DFT results

[r2SCAN meta-GGA] In-Ga-O in the amorphous phase (In:Ga at. ratio 2:1), In atom (with a share of the trapped electrons; neighbours O at 2.18, 2.18, 2.18 and 2.21 Å; nearest metal In at 2.82 Å; 1.88 Å from the defect) at an O vacancy with one H 2.6 Å away (charge -1; as H on metal; the missing O was bonded to 2 In and 1 Ga; the metals nearest to the vacant site are In at 1.4 Å, In at 1.9 Å, Ga at 2.2 Å, In at 3.4 Å and In at 3.4 Å) (remark: a learned potential made the glass; metals trap two of the electrons, and in HSE06 such forms are almost never as stable as charge +1): change in s-orbital occupation in the atomic sphere relative to the same atom in the defect-free structure = 0.10